First-principles data

r2SCAN meta-GGA run on wurtzite boron monophosphide, -1% equibiaxial strain in (0001) finished: unit-cell parameter a = 3.156 Å, c = 5.295 Å, D_calc = 3.039 g/cm³, mean nearest-neighbour distance = 1.942 Å, minimum first-shell coordination distance d_min of B = 1.942 Å, maximum distance from B to its first-shell neighbors = 1.976 Å; vs observed: unstrained BP (F-43m): density = 2.9 g/cm³
r2SCAN meta-GGA run on Sc4CN in P2/m finished: unit-cell parameter a = 5.598 Å, b-axis lattice constant = 3.251 Å, c = 5.649 Å, D_calc = 3.367 g/cm³, mean nearest-neighbour distance = 2.238 Å, cell angle beta (conventional cell) = 99.01 degrees
r2SCAN meta-GGA run on La2PtO2 in I4/mmm, tetragonal finished: unit-cell parameter a = 3.954 Å, c = 12.80 Å, D_calc = 8.378 g/cm³, mean nearest-neighbour distance = 2.561 Å
GGA-PBEsol run on SrAu4ZnIn in I-4m2, tetragonal finished: unit-cell parameter a = 7.099 Å, c = 5.462 Å, D_calc = 12.74 g/cm³, mean nearest-neighbour distance = 2.806 Å